Computed values

compound  space group  functional  result  measured
Cs2Ag2CdAs2  C2/m  r2SCAN+rVV10  formation energy per atom -0.34 eV per atom  -
HfGeO4  I41/a  r²SCAN  total magnetic moment per atom 0.00 μB per atom  -
BaSrY2S5  C2/m  r²SCAN  cell volume per atom 26.9 Å^3/atom  -
cubic N16Zr15  No. 229  r²SCAN  compression modulus 249 GPa  -
triclinic AlFeMo2Na2O10  No. 2  r2SCAN+U  shear modulus μ 38 GPa; Young's modulus E 96 GPa  -
Sn2SiO4  I41/amd  r2SCAN+rVV10  formation energy per atom -1.89 eV per atom  -
trigonal PdSb3V3  No. 151  r2SCAN+rVV10  total magnetic moment per atom 0.14 μB per atom  -
vacancy-ordered double perovskite cesium chlorostannate  -  r²SCAN  theoretical electronic band gap 3.18 eV  band gap = 3.9 eV (vacancy-ordered double perovskite)